crystal & symmetry & system & method & remark & result \\
\hline
monoclinic Co$_2$NiSe$_4$ & C2/m & - & LDA & - & N(E) within ~0.2 eV of E$_F$ 0.662 states/eV per atom \\
intermetallic IrMn$_8$ & I4/mmm & - & optB88-vdW & not the ground state; doubtful: it includes the strain energy of another functional's geometry & E$_{form}$ 0.0 eV/atom \\
intermetallic Cr$_4$Mo & R$\bar{3}$m & - & PBEsol & - & N(E) within ~0.2 eV of E$_F$ 0.717 states/eV per atom \\
NaBrF2 & R-3m & at 15 GPa & PBEsol & - & m$_e$* 0.71 m_e \\
CoNiCuAl2 & P3m1 & - & HSE06 & - & N(E) within ~0.2 eV of E$_F$ 0.355 states/eV per atom \\
intermetallic VPd$_3$ & Pm$\bar{3}$m & uniaxial strain ∥ [001]: +4.5%, transverse dimensions constant & MEAM (force field) & - & strain energy 22.54 meV/atom; axial stress under uniaxial loading (tensile positive) 10.55 GPa \\
C$_{28}$H$_{24}$N$_2$O$_4$S$_4$ & P$\bar{1}$ & at 2 GPa & r2SCAN+D4 & - & computed energy gap 1.0 eV \\
magnesium palladium oxide Mg$_2$PdO$_4$ & Cmmm & - & MACE-MPA-0 (machine-learned potential) & - & bulk modulus B$_0$ 103 GPa \\
tantalum titanium selenide TaTi$_2$Se$_6$ & C2/m & biaxially strained by -2.4% in the (001) plane & HSE06+D3(BJ) & - & N(E) within ~0.2 eV of E$_F$ 0.292 states/eV per atom; strain energy 7.321 meV/atom; mean in-plane stress (negative in compression) -2.322 GPa \\
Cd$_7$MgS$_4$Se$_4$ & P3m1 & - & r2SCAN & - & m$_e$* 0.14 m_e \\
intermetallic CoPt$_6$Ni & P4/mmm & - & HSE06 & - & computed energy gap 0.0 eV \\
intermetallic IrRh$_6$In & P4/mmm & - & r2SCAN & - & unit-cell parameter a 3.858 Å; c lattice constant 7.804 Å; crystal density 13.22 g/cc; average nearest-neighbor distance ⟨d$_{NN}$⟩ 2.686 Å; minimum distance from Ir to its nearest neighbors 2.673 Å; distance from iridium to the furthest atom in its first coordination sphere 2.728 Å \\